We ran r²SCAN on an H atom (neighbours Zn at 1.54 Å (which has 3 O); nearest O at 2.39 and 2.63 Å) at interstitial H (charge -1; as H on metal; nearest metals Zn at 1.5 Å, Ga at 2.5 Å, Ga at 2.7 Å, In at 2.9 Å and Ga at 3.0 Å) in InGaZnO4 quenched into the amorphous state at 3 K ps⁻¹ (remark: such values missed their lab check, which had only other elements; a learned potential made the glass; usually not the lowest form at this charge; includes a lasting rearrangement of the glass) and found that its ²H quadrupolar coupling constant (C_Q) is 0.076 MHz and its asymmetry η_Q of the quadrupole coupling tensor is 0.07.